DFT results

According to RPBE//r2SCAN+rVV10, the ligand transfer F* + AlCl(CH3)2 → Cl* + AlF(CH3)2, which hands Cl to a top In atom (originally bonded to 3 O and 3 F) on F-terminated bixbyite In2O3(111) (3.4 F nm⁻²) (lateral cell area of 1.78 nm²) (remark: r2SCAN+rVV10 missed its lab check on barriers; a higher saddle may lie on the way; a lower path may exist; the reagent may bind far more strongly at the surface's O; the saddle may be that of another motion) has an activation barrier (from the adsorbed state) of 1.29 eV.